CaZn2O3 [Immm]
functional: SevenNet-l3i5 (machine-learned potential)
bulk modulus K: 119 GPa

Ta2MoSi5C8 [R3m, rhombohedral]
functional: DFT-r2SCAN
E_form: -0.02 eV atom⁻¹

SrNi2Sb2 [I4/mmm, tetragonal]
functional: HSE12
calculated band-gap energy: 0.00 eV

MnPd [P4/mmm, tetragonal], biaxial ε∥ = +3%, (001) plane
functional: PBEsol+DMFT
remark: not the ground state
highest long-lived on-site d-electron moment in the paramagnetic (PM) phase: 3.936 μ_B
maximum short-time (τ = 0) d-shell moment: 4.019 μ_B

Be3HgTe4 [P-43m, cubic]
functional: SCAN
electron effective mass m*: 0.14 m0

LaAlS3 [R-3c, rhombohedral]
functional: DFT-HSE06
remark: doubtful: the cell is unstable against strain in DFT
bulk modulus K: 89 GPa

HfIr2NiGe2 [P-4m2]
functional: DFT-PBEsol
E_form: -0.33 eV atom⁻¹

C2H4Sb4 [P21/c, monoclinic], (010) biaxial strain, ε∥ = +2%, ε⊥ = 0
functional: HSE12s
calculated band-gap energy: 0.00 eV

Hf2Ni2AlAs [I-42d, tetragonal], +2% strain applied along the [001] axis
functional: r2SCAN+rVV10
remark: doubtful
electron effective mass m*: 0.53 m0

AsSe2 [C2/m, monoclinic]
functional: RS-DDH
calculated direct gap Eg,dir: 1.413 eV

RuNiAl [P3m1, trigonal]
functional: PET-OMat-S (machine-learned potential)
E_form: -0.04 eV atom⁻¹

Hf3Sn [Pm-3n, cubic]
functional: DFT-HSE06
bulk modulus K: 115 GPa